Calculated properties

Q: What does LDA give for C14H10 in P2_1 (pressurized to 3 GPa)?
A: The calculated smallest direct gap is 2.508 eV.

Task: estimate the GGA-PBEsol result for Ta4RuCo7 in P2/m.
Answer: net magnetic moment 0.2 μB per atom

Q: What does r²SCAN give for Nb6Cr2Sn in Imm2 (-1.5% (001) biaxial strain)?
A: The volume is 17 Å³ per atom.

Q: What does LDA give for WNiAl in Cmmm?
A: The density of states within about 0.2 eV of the Fermi level is 0.635 states/eV per atom.

Q: What does r²SCAN give for Mn4FeRu3Ni4Ga4 in P-43m?
A: The net magnetic moment is 1.0 μB per atom.

Task: estimate the r2SCAN+rVV10 result for ScGe2SbTe5 in P3m1.
Answer: hole mass (harmonic mean over directions) 0.127 m_e

Task: estimate the GGA-PBEsol result for Ta4Nb3W in P4/mmm (+1.6% uniaxial strain along [100]).
Answer: volume 17 Å³ per atom

Q: What does r²SCAN give for NbO2 (niobium dioxide) in Pbca?
A: The reflectance at 589 nm is 39.28 %, the refractive index at 589 nm is 2.707, the extinction coefficient at 589 nm is 2.022, the refractive index at 193 nm is 1.790 and the extinction coefficient at 193 nm is 1.309.

Q: What does GGA-PBEsol give for CeAg3As2 in P-3m1?
A: The net magnetic moment is 0.2 μB per atom.

Q: What does r²SCAN give for CrB-type niobium monoboride (+1.5% (001) biaxial strain)?
A: The longest distance from B to its first shell of neighbours is 1.868 Å and the strain normal to the (001) plane is -0.778 %.

Q: What does MS0 give for ordered SnSe0.5Te0.5 in Cm (ε_[100] = +0.5%, uniaxial) (remark: doubtful: the gap is so narrow that the bands may be inverted)?
A: The hole mass (harmonic mean over directions) is 0.151 m_e.

Task: estimate the r2SCAN+SOC result for Zr2VAl3 in R-3m ((0001)-layered antiferromagnetic order).
Answer: density of states within about 0.4 eV of the Fermi level 0.482 states/eV per atom, largest spin moment on one atom 2.100 μB and largest orbital moment on one atom, in size 0.040 μB